HSE06 run on V3W (110) in #225, slab thickness = 4.3 Å finished: theoretical E_g = 0.00 eV
PBEsol+D3 run on LaAg3Sb2 in P-3m1 finished: theoretical E_g = 0.00 eV